Simulation summary

Calculations on Ac4NaAsTe4 (No. 166) with DFT-r2SCAN yield a formation energy per atom of -1.8 eV atom⁻¹.

Calculations on CuTiGe2 (No. 129) with DFT-r2SCAN yield a formation energy per atom of -0.3 eV atom⁻¹.

With r²SCAN+rVV10, we obtain for Pt2Bi3Sb (R-3) a formation energy per atom of -0.3 eV atom⁻¹.

Calculations on MnClF (No. 123) with r²SCAN+rVV10 yield a formation energy per atom of -2.2 eV atom⁻¹.

With r²SCAN+rVV10, we obtain for CuBa2O2I (No. 166) a formation energy per atom of -2.2 eV atom⁻¹.

With DFT-r2SCAN, we obtain for Be2Ru2Sm (No. 139) a formation energy per atom of -0.1 eV atom⁻¹.

Calculations on SnTi3LaSb3 (No. 42) with DFT-r2SCAN yield a formation energy per atom of -0.7 eV atom⁻¹.

With DFT-PBE, we obtain for La2ThN3 (I4/mmm) a formation energy per atom of -1.4 eV atom⁻¹.